Computed values

At the PW6B95-D3(BJ)//ωB97X-D3(BJ) level, gaseous Ru(NH2)Cl3 shows an E_T − E_S of 22.9 kJ/mol.
At the DFT-r2SCAN level, an interface-adjacent H interstitial in the HfO2/GaN(0001) heterostructure (1.1 Å into the amorphous HfO2 from interface 1, the Ga face, (0001), of GaN against HfO2, bonded to 1 O at charge +1, bonded to 1 Ga + 1 Hf at charge -1) (remark: one site in one model; one charge is only metastable; the glass itself may hold the carrier; its depth differs with its charge; the same calculation in HSE06 missed its lab check) shows an ε(+1/-1) − E_VBM, GaN of 2.86 eV.
At the optB88-vdW//rev-vdW-DF2 level, CO2* on CO-precovered Ni-terminated δ-Ni2Si(100) (cell axes ordered b < a < c, 5.7 CO per nm²) (1.05 nm² surface supercell) (remark: the same calculation in rev-vdW-DF2 missed its lab check on clean surfaces; it binds differently on the clean surface) shows a ΔE_ads relative to the clean surface (positive = weaker adsorption) of 0.03 eV.
According to RPBE on r2SCAN geometries, Pt migration by the vacancy mechanism in NbN (P-6m2) (on N's site, paired with a vacancy of N, rich limits set by the pure elements or spontaneous vacancies, ignoring other compounds) (remark: the same calculation in r2SCAN missed its lab check; diffusion in real samples may be far faster) has an activation energy of diffusion with equilibrium vacancies, Nb-rich of 4.36 eV and an activation energy of diffusion with equilibrium vacancies, N-rich of 6.27 eV.
At the HSE06-D3(BJ)//r2SCAN+rVV10 level, the reaction O-Mn(iPr-amd)* + H2O → O-Mn(OH)* + HiPr-amd (co-reactant's ligand exchange; following O-H* + Mn(iPr-amd)2 → O-Mn(iPr-amd)* + HiPr-amd; the grafted Mn is bonded to one O and one OH of the surface; iPr-amd = N,N'-diisopropylacetamidinato) on hydroxylated (101) surface of α-cristobalite SiO2, 4.9 OH nm⁻², all single silanols (surface cell area 1.63 nm²) (remark: r2SCAN+rVV10 missed its lab check on barriers; a higher saddle may lie on the way; a lower path may exist; the saddle may be that of another motion) shows an energy barrier measured from the adsorbed state of 0.63 eV, a ΔE‡ measured from the infinitely separated reactants of -0.15 eV, a backward barrier from the adsorbed products of 0.88 eV and an effective energy barrier including the desorption step (largest climb from any state to any later state) of 1.73 eV.
At the harmonic transition-state theory on rev-vdW-DF2 level, the reaction Ru(acac)2(CO)2* → Ru(CH3C(O)CC(CH3)O)(acac)(CO)2* + H* on Al-terminated RuAl(100) (acac: acetylacetonate) (remark: this method missed its lab check on barriers; the barrier may be far too high, as the path may not begin at the reactant's lowest pose) shows a log10 of the forward rate coefficient in s⁻¹ at 200 °C of -0.2, a log10 of the forward rate coefficient in s⁻¹ at 300 °C of 1.9 and a log10 of the forward rate coefficient in s⁻¹ at 400 °C of 3.4.
At the rev-vdW-DF2 with HSE06 band edges level, Sr substituting for Al in Al4AsSb3 (P-43m, no. 215) (ordered alloy, chemical potentials referenced to the elemental phases) (remark: not converged with the cell's size; not checked against measurements) shows a formation energy ΔE_f with the Fermi level at the center of the bandgap of 0.65 eV and a lowest-formation-energy charge state at midgap of -1 e.
At the harmonic transition-state theory on optB88-vdW//rev-vdW-DF2 level, the decomposition Mo((CH3)3CN)2(N(CH3)2)2(a) → Mo((CH3)3CN)2(N(CH3)2)(a) + N(CH3)2(a) on pre-covered Mo(110), 9.1 CO nm⁻² (1.75 nm² surface supercell) (remark: the same calculation in rev-vdW-DF2 missed its lab check on clean surfaces' barriers; may be too fast, as any rise to the separated fragments isn't counted) shows a log10 of the forward rate coefficient in s⁻¹ at 200 °C of 12.7, a log10 of the forward rate coefficient in s⁻¹ at 300 °C of 12.7 and a log10 of the forward rate coefficient in s⁻¹ at 400 °C of 12.8.
According to r2SCAN ΔSCF, the nearest metal to an H on metal at an O vacancy holding two H (charge +2) in amorphous In-Zn mixed oxide with a molar In-to-Zn ratio of 1:1 (remark: not checked against measurements; a learned potential made the glass; some sites include a lasting rearrangement of the glass) has a 1σ of the In 3d CLS (N = 4 sites with In as that atom) of 0.21 eV.
According to PBEsol on r2SCAN geometries, one impact of a neutral 25 eV Ar atom on fluorinated monoclinic HfO2(-111), with 18.3 F per nm², after adding 6.1 HF per nm² (impacting along the normal, in-plane distances 1.12 Å from H (2.2 Å below the top) and 0.58 Å from O (2.9 Å below the top), at 0 K, when the force on the projectile peaks) (remark: not checked against measurements; one trajectory, not a mean) has a potential energy U, with U = 0 for the slab at rest and the projectile infinitely far away of 7.45 eV.
According to G0W0 from r2SCAN + r2SCAN relaxation energies, Cu substituting for Dy in C-type Dy2O3 (substitutional site 8a, coordination number 6 with O ligands, mean bond length at the site 2.28 Å) (remark: less sure for a partly filled d or f shell; the host's gap may be too narrow; not converged with the cell's size; not checked against measurements) has a (1−/2−) thermodynamic transition level above the valence band edge of 3.55 eV.
At the r2SCAN+rVV10 level, an adsorbed Au monomer on compressively strained Cu(111) (3%, biaxial) shows a d_min(adatom–Cu) at the saddle point of the lowest-energy hopping path of 2.45 Å, an adatom height at the transition state of the easiest hop, relative to the clean surface's outermost atom of 2.00 Å, a Bader charge at the transition state of the lowest-barrier hop of -0.28 e and an absolute Hirshfeld spin moment of the adatom at the saddle point of the easiest hop of 0.00 Bohr magnetons.
According to DFT-HSE06, N_O in amorphous In-Zn oxide (In:Zn = 1:2) (where the removed O had bonds to Zn (1.94 and 2.32 Å) and In (2.17 and 2.17 Å)) (remark: a learned potential made the glass; not checked against measurements, and a related check on crystals missed; a single hole may be bound too weakly; one site in one model; includes a lasting rearrangement of the glass) has a (1+/0) thermodynamic transition level below the conduction band edge of 0.99 eV, a (0/1−) thermodynamic transition level below the conduction band edge of 0.34 eV, a (1+/0) thermodynamic transition level above the valence band edge of 1.10 eV and a (0/1−) thermodynamic transition level above the valence band edge of 1.75 eV.
According to HSE06-D3(BJ)//r2SCAN+rVV10, the reaction Al(CH3COO)3* → Al vacancy + Al(CH3COO)3(g) at a top Al atom (originally bonded to 6 F) on (01-12) surface of α-AlF3 at its hexacoordinate site (surface unit cell of 1.92 nm²) (remark: not checked against measurements; a state may be metastable) has an etch product desorption energy of 6.23 eV.
At the level of a mean-field microkinetic model on rev-vdW-DF2 (worse than guessing on published processes), thermal ALD of HfSi on Si-terminated HfSi(210) (axes b < c < a) from Hf(CH3)2Cp2, then SiHCl3, then H2 (doses: 10 Pa for 2 s then 100 Pa for 10 s then 100 Pa for 10 s, with 5 s purges) (remark: this model missed its lab check; the model has no sink for the precursor's carbon, so any that stays limits growth; some by-products' volatility is assumed; no growth of HfSi, with solid C favoured; that may be false, as this functional puts deposition too far uphill; not yet steady) shows a net Hf GPC at 100 °C of 0.00 atoms/nm² and a net Si GPC at 100 °C of 0.00 atoms/nm².
According to HSE06 on r2SCAN geometries, an In atom (neighbours O at 2.12, 2.15, 2.17, 2.26 and 2.30 Å; nearest metal Ga at 3.23 Å; 1.9 Å from the defect) at an O vacancy with one H 2.0 Å away (charge 0; as H on metal; the missing O was bonded to 3 In and 1 Zn; the metals nearest to the vacant site are In at 1.9 Å, Ga at 1.9 Å, In at 2.5 Å, In at 3.0 Å and Zn at 3.0 Å) in amorphous In-Ga-Zn oxide (In:Ga:Zn = 4:1:1) (remark: a learned potential made the glass; the structure isn't a minimum in HSE06; it may ionize in a larger cell; this form is never the stable one in HSE06) has a s-orbital spin population in the atom's PAW sphere of 0.048 electrons, an on-site p spin magnetisation within the PAW radius of 0.041 electrons and a d component of the site-projected spin magnetisation (PAW sphere) of 0.012 electrons.
At the PBEsol ΔSCF on r2SCAN+rVV10 geometries level, an N atom (in C5H16NSi2; bonded to H and 2 Si, and to Co of the surface) of reacted SiMe3(NHSiMe3) (split into C5H16NSi2 (on Co) and CH3 (on Co)) on pristine Co(0001) (adsorption density 0.68 nm⁻²) (remark: its lab check passed, but had no case like this; other products may be lower) shows a N 1s binding energy (referenced to the Fermi level, calibrated to one measured line) of 397.92 eV.
At the r2SCAN on r2SCAN+rVV10 geometries level, an N atom (bonded to H and 2 C, and to Ti of the surface) of intact adsorbed HNEtMe on bare TiN(100) (coverage 0.86 per nm²) (remark: the hole is probably overscreened in this small cell) shows a Bader atomic charge q(N) in the core-hole final state, hole charge counted of -1.26 e and an extra electrons in the adsorbate's Bader volumes with the core hole relative to the ground state (overestimate of charge transfer) of 0.54.
According to r2SCAN on HSE06 geometries, a Si-on-Hf antisite next to Ti substituting for Hf in zircon-type HfO4Si (charge +1, spin 1/2, about C1 symmetry, nucleus: O with 2 Si at 1.65 to 1.72 Å, 2.68 Å from the atom with the most spin) has a ¹⁷O quadrupolar coupling constant C_Q of -6.82 MHz and a net spin within the atom's Voronoi cell of 0.045 electrons.
According to DFT-r2SCAN, F substituting for O next to La substituting for Zr in monoclinic O2Zr (charge-state-specific ground-state geometry) (remark: not checked against measurements) has a relaxation volume ΔV_rel of the 0 charge state of 13.9 Å³, a biaxial strain coefficient of the formation energy, (001) plane, tensile strain positive, charge state q = 0 of -245 meV/% and a dE_f/dε (uniaxial stress ∥ [100], tensile ε > 0, q = 0) of -82 meV/%.
According to DFT-r2SCAN, an O atom (bonded to 2 Ga and 1 Zn; 3.18 Å from the defect) at interstitial H (charge +1; as a hydroxyl; nearest metals Ga at 2.4 Å, Ga at 2.5 Å, Ga at 2.7 Å, Ga at 3.1 Å and Ga at 3.4 Å) in amorphous Ga-Zn mixed oxide with a molar Ga-to-Zn ratio of 5:1 (remark: not checked against measurements; a learned potential made the glass; includes a lasting rearrangement of the glass; without the cell's charged background, about 0.2 eV higher per unit of positive charge; with the core hole its sign may differ) has a ΔE_B(O 1s, initial state) with respect to the pristine-film O average of 0.29 eV and an initial-state chemical shift of the O 1s XPS binding energy from the same atom's defect-free value of 0.03 eV.
At the PBEsol on HSE06 geometries level, Al on Ga's site next to Mg on Ga's site in wurtzite GaN (P63mc) (charge 0, spin 1/2, about C1 symmetry) (remark: may not be the lowest state of this charge; not fully relaxed; the cell is far too small for this state; not a gapped ground state in this method) shows an integrated spin density summed over all Al sites of 0.00 electrons, an integrated spin density summed over all Ga sites of 0.01 electrons, an integrated spin density summed over all Mg sites of 0.00 electrons and an integrated spin density summed over all N sites of 0.99 electrons.
According to DFT-PBEsol, migration of the Ge interstitial in rhombohedral AlLaO3 (path: the lowest for long-range travel, charge 0) (remark: rough, as the host's stress is far from linear; depends on the cell's size; a rival form or path lies close; not checked against measurements) has a minimum eigenvalue of ΔP_ij = P_ij(saddle) − ⟨P_ij(ground state)⟩, averaged over orientations, P being the elastic dipole tensor (positive for expansion) of 4.9 eV, an intermediate principal component of the activation elastic dipole, saddle point minus orientation-averaged ground state (positive if it expands the crystal) of 10.7 eV and a ΔP_max, largest principal elastic dipole of the transition state after subtracting the orientation-averaged ground-state dipole (positive for dilatation of the crystal) of 32.0 eV.
At the PBE0-D3(BJ)//ωB97X-D3(BJ) level, the gas-phase oxidative addition MoI4 + H2 → MoH2I4 (remark: the same calculation in ωB97M-V missed its lab check on transition metals' reaction enthalpies) shows a ΔH_r(T = 298 K) of 100.0 kJ/mol.
At the DFT-r2SCAN level, Al substituting for Ga next to a Zn-site vacancy in GaInO4Zn (P2/m, no. 10) (cation-ordered cell, M = 1 μB at charge -1, M = 0 μB at charge -2) (remark: one charge is never the lowest (negative U); from an extrapolated curve; such values missed their lab check) shows an E(q = -1, R_eq of q = -2) − E(q = -1, R_eq of q = -1) of 0.36 eV and a Huang–Rhys S of the final charge state -1 after a vertical transition at the geometry of charge state -2 of 7.2.
At the DFT-r2SCAN level, an O atom (bonded to 1 Ga and 3 Zn; to 1 Ga and 2 Zn without the defect; 1.92 Å from the defect) at an O vacancy holding one H (charge -1; as H on metal; the missing O was bonded to 1 Ga and 3 Zn; nearest metals Zn at 1.7 Å, Zn at 1.9 Å, Ga at 2.2 Å, Zn at 2.6 Å and Ga at 3.2 Å) in amorphous Ga-Zn mixed oxide with a molar Ga-to-Zn ratio of 1:1 (remark: not checked against measurements; a learned potential made the glass; metals trap two of the electrons; without the cell's charged background, about 0.2 eV higher per unit of positive charge; with the core hole its sign may differ) shows a ΔE_B(O 1s, initial state) with respect to the pristine-film O average of 0.09 eV and an initial-state chemical shift of the O 1s XPS binding energy from the same atom's defect-free value of -0.06 eV.
At the harmonic transition-state theory on rev-vdW-DF2 level, SiHCl3* → SiHCl2* + Cl* on a CoSi(100) slab (Co/Si-terminated) with a preadsorbed EtCp coverage of 1.9 nm⁻² (1.56 nm² surface supercell) (remark: this method missed its lab check on clean surfaces' barriers; any barrier to entering the layer is left out; DFT didn't follow the whole path) shows a log10 of the reactive sticking probability at 300 °C, assuming no blocking by the layer of -1.0.
According to DFT-HSE06, a substitutional S atom next to a monovacancy in C (Fd-3m, no. 227) (charge -1, spin 1/2, about D3d symmetry, nucleus: C with 4 C at 1.53 to 1.55 Å, 4.08 Å from the atom with the most spin, mean of 12 alike) has a carbon-13 contact hyperfine coupling of 4.29 MHz, a dipolar part of the ¹³C hyperfine interaction, (A∥ − A_iso)/2 of 0.42 MHz, a net spin within the atom's Voronoi cell of 0.003 electrons, a s-orbital spin population in the atom's PAW sphere of 0.001 electrons and a spin-up minus spin-down p occupation in the atom's PAW sphere of 0.002 electrons.
At the r2SCAN+rVV10 level, an uncharged 180° domain wall in an SnS-type monolayer of SnGeSe2 (Ge and Se above, Sn and Se below) (started on a row with a lower metal, two walls per 6 cells) (remark: not checked against measurements; the wall may be at a saddle, and functionals differ widely) shows a domain wall energy (negative if stripe domains are favored) of 107.06 meV/Å and a maximum polar displacement within a domain as a fraction of the single-domain value of 0.97.
According to DFT-HSE06, O on N's site with added H near the interface of Al2O3 on GaN(0001) (4.1 Å into the GaN from interface 1, the Ga face, (0001), of GaN against Al2O3) (remark: one site in one model) has an integrated spin density in charge state +1 of 1 Bohr magnetons and a largest atomic Hirshfeld spin population, on Ga, charge state +1 of 0.28 Bohr magnetons.
At the DFT (LDA) level, rutile TiO2 with 1 Ti replaced by In and 1 O by F in a supercell of 16 formula units (single-domain Cm phase, lowest-energy configuration sampled, clamped at its stress-free lattice, 0 K, parent rutile axes ordered a ≤ b) (remark: the same calculation in r2SCAN+rVV10 missed its lab check; functionals disagree on how polar it is; the cell is polar, so this may be a frozen ferroelectric's response; undoped rutile TiO2 comes out much too soft) shows an ε_r along c between E = −1 and +1 MV/cm of 260, a polarization change ΔP from 0 to 1 MV/cm along the stiffer of the ±c directions of 21.17 μC cm⁻², an energy storage density at 1 MV/cm in the stiffer direction along the c axis of 8.62 J/cm³, an electric polarisation induced by a 1 MV/cm field in the more polarisable sense of the c axis of 24.67 μC cm⁻² and a capacitive energy density at a c-axis field of 1 MV/cm (dielectrically softer polarity) of 9.48 J/cm³.
According to PBE0-D3(BJ)/SMD//B3LYP-D4 with no outer waters and a literature proton hydration energy, the aqueous deprotonation step [Au(C3H3O4)(OH)]⁻ → [Au(C3H2O4)(OH)]²⁻ + H⁺ (ligand, in any protonation state: malonate) (remark: the same calculation in ωB97M-V/SMD missed its lab check; the method's mean absolute error on like measurements is 4.1 log units) has a pK_a at 25 °C of 11.1.